compound	space group	functional	remark	mixing energy relative to In<sub>6</sub>S<sub>7</sub> and Al<sub>6</sub>S<sub>7</sub> in the P21/m structure [meV per atom]
In<sub>3</sub>Al<sub>3</sub>S<sub>7</sub>	#6	DFT (r2SCAN)	doubtful: it includes the strain energy of another functional's geometry	-20.70